First-principles data

crystal & space group & system & method & remark & result \\
\hline
H2* + Cl* -> HCl* + H* step on the Rh(111) slab & - & - & r2SCAN+rVV10//rev-vdW-DF2 & not checked against measurements; the slab's lower magnetic state isn't used & reaction energy E_rxn, non-interacting separate adsorbates 1.11 eV \\
Ga2O3 in the amorphous phase & - & O atom (bonded to 4 Ga; 2.38 Å from the defect) at an O vacancy holding two H (charge +2; as one H on metal and a hydroxyl; the missing O was bonded to 3 Ga; nearest metals Ga at 1.8 Å, Ga at 1.9 Å, Ga at 2.2 Å, Ga at 2.8 Å and Ga at 2.9 Å) & LAK on r2SCAN geometries & such values missed their lab check; a learned potential made the glass & oxygen-17 quadrupolar coupling C_Q 3.57 MHz \\
amorphous SiO2 surface with an OH density of 4.1 nm⁻² & - & reaction O-H* + HfCpCl3 → O-Hf(C5H5)Cl2* + HCl (HfCpCl3 = trichloro(cyclopentadienyl)hafnium) at a full inhibitor layer of (dimethylamino)trimethylsilane (bound by SiMe3(NMe2) + H* → SiC3H9* + C2H7N; 2.8 per nm²), 1.45 nm² surface unit cell, gas-phase pressure of 10 Pa & transition-state theory on optB88-vdW//r2SCAN+rVV10 & not checked against measurements; one patch of a glass that a learned potential made; the slab has a lower form; with estimated vibrations & lg(r_net / s⁻¹) per site, competing pathways excluded, T = 150 °C -18.7; lg(r_net / s⁻¹) per site, competing pathways excluded, T = 250 °C -15.6; lg(r_net / s⁻¹) per site, competing pathways excluded, T = 350 °C -13.5 \\
wurtzite AlN & P63mc & point defect C_i, charge 0, spin 1, about Cs symmetry, nucleus: N with 4 Al at 1.88 to 1.92 Å, 2.9 Å from the atom with the most spin & HSE06 & the ground state is unsure & ¹⁴N A-tensor eigenvalue of smallest magnitude 6.60 MHz; ¹⁴N principal hyperfine coupling constant (middle by magnitude) 6.64 MHz; largest-magnitude principal value of the ¹⁴N hyperfine tensor 10.0 MHz; core-polarization contribution to the ¹⁴N isotropic hyperfine coupling constant -0.91 MHz \\
amorphous Ga-Zn-O with Ga:Zn = 1:2 & - & Zn atom (bonded to 4 O; 3.55 Å from the defect) at an O vacancy (charge 0; the missing O was bonded to 2 Ga and 1 Zn; nearest metals Ga at 1.5 Å, Ga at 1.6 Å, Zn at 2.0 Å, Zn at 2.7 Å and Zn at 3.6 Å) & r²SCAN & such values missed their lab check; a learned potential made the glass & ⁶⁷Zn NQCC (C_Q) -20.9 MHz; electric-field-gradient (EFG) asymmetry η 0.42 \\
gas-phase formation of Nb(CH3O)F4 and HF from NbF5 and CH3OH by protonolysis & - & - & ωB97X-D3(BJ) & - & entropy of reaction at 298 K and 1 bar -3.9 J/(mol K); ZPE correction to ΔH_rxn -6.2 kJ/mol \\
hcp Ru(0001) roughened by 0.75 monolayer of its own atoms on random lattice sites & - & arithmetic mean, n = 2 samples, simulation cell 101 Å² in area & PBEsol + Boltzmann transport & the same calculation in r2SCAN missed its lab check & fraction of drift momentum lost in surface scattering, 1 - p (0 if specular) 0.741; excess resistivity × film thickness per surface, thick-film limit 5.33 μΩ cm nm \\
HfO2 & P21/c & baddeleyite structure, axes a < b < c, β = 100°, in shear on (101) along [010], other stresses relaxed & PBEsol & - & Cauchy shear stress at 1.4% shear strain 1.45 GPa; Cauchy shear stress at 3.5% shear strain 3.57 GPa; Cauchy shear stress at 7% shear strain 6.87 GPa; Cauchy shear stress at 10.5% shear strain 9.68 GPa; Cauchy shear stress at 14% shear strain 11.8 GPa; Cauchy shear stress at 17.5% shear strain 13.0 GPa \\
gas-phase dissociative ionization e⁻ + HfCl(NMe2)2 → HfCl(NMe2)⁺ + NMe2 + 2 e⁻ & - & - & PBE0-D3(BJ)//ωB97X-D3(BJ) & not checked against measurements & reaction threshold energy from thermochemistry at 0 K 10.30 eV \\
second transition state in the aqueous oxidation of the Si-Si bond of SiH2(OH)-SiF3 (a cluster model of silicon) by HO2⁻ & - & 3 further explicit waters, etchant at 1 mol/L, multistep oxidation; at this point: Si-O forms, Si-Si breaks, O-O breaks and 3 H transfers & B3LYP-D4/C-PCM & - & Si–Si distance to the leaving group 2.445 Å; magnitude of the imaginary vibrational frequency 410 cm-1; interatomic distance r(Si-O) for the developing bond 2.482 Å; forming bond–leaving group bond angle 40 degrees \\
amorphous Al2O3 surface with an OH density of 7.2 nm⁻² & - & reaction Hf(NEtMe)4 → Hf(NEtMe)3* + NEtMe* (Hf(NEtMe)4 = tetrakis(ethylmethylamido)hafnium), A = 2.22 nm² per cell & optB88-vdW//r2SCAN+rVV10 & r2SCAN+rVV10 missed its lab check on barriers; one patch of a glass that a learned potential made; the slab has a lower form & ΔE_TS (vs. separated reactants) -0.94 eV \\
zinc-blende Si0.5Ge0.5 & - & point defect Ni_Si, ordered alloy, total magnetic moment 1 μB for q = +1 and 2 μB for q = 0 & DD-r2SCAN & the same atoms are lower as another defect; the spin is unsure; such values missed their lab check & E_em^vert (e⁻ capture, initial q = +1) 0.98 eV; vertical excitation energy from the defect level to the CBM, initial charge state 0 1.06 eV; vertical hole photoionization energy of the defect in charge state +1 0.12 eV \\